DFT results

| formula | space group | system | method | result |
|---|---|---|---|---|
| Hf2SrBaO6 | P4/mmm | - | PBEsol | cell volume per atom 14 Å3/atom |
| Zr2HfS5Te | P1 | P1 ordered phase, 44% dissimilar pairs | PET-OMat-S+D3(BJ) (machine-learned potential) | relative energy vs. the P1 ordering with 67% heteroatomic pairs -0.162 meV atom⁻¹ |
| zinc thiogallate | P-3m1 | - | r2SCAN+D3(BJ) | cell volume per atom 20 Å3/atom |
| W5Al2 | R-3m | - | r2SCAN | mass density 14.82 g/cc; average nearest-neighbor distance 2.643 Å; cell parameter a 4.461 Å; unit-cell edge length c 18.98 Å; mean distance d_avg of the 8 nearest atoms from the Al site 2.750 Å |
| BiInRbH | R3m | - | PBEsol | elastic modulus C44 9.29 GPa; ν_VRH 0.272; longitudinal sound speed in the polycrystalline material 2.529 km s⁻¹; transverse sound velocity vt of the polycrystalline aggregate 1.416 km s⁻¹; Debye temperature ΘD from the average sound velocity 148.9 K |
| hafnium tin carbide MAX phase | - | - | r2SCAN | E_f -0.9 eV/atom |
| AgAl3Bi2Se2 | P-4m2 | - | PET-OMat-S (machine-learned potential) | shear modulus (VRH average) 18.83 GPa; polycrystalline Young's modulus (Hill) 49.32 GPa; elastic modulus C11 77.29 GPa; elastic modulus C12 20.73 GPa; elastic modulus C13 34.31 GPa; elastic modulus C33 55.55 GPa |
| W3ReS4Se4 | Imm2 | - | r2SCAN+D3(BJ) | cell volume per atom 19 Å3/atom |
| In5CuNi2 | Imm2 | - | LDA | cell volume per atom 19 Å3/atom |
| C2H10N2Te5 | P21212 | - | LDA | average DOS within approximately ±0.4 eV of the Fermi level 0.151 states/eV per atom |
| RhRuZr6 | I4/mmm | -1.2% biaxial strain parallel to (001) | PBEsol | cell volume per atom 19 Å3/atom |
| CuRu2Hf | P4/mmm | - | AM05 | average DOS within approximately ±0.2 eV of the Fermi level 1.172 states/eV per atom; mean carrier speed at the Fermi energy 3.242 10⁵ m/s |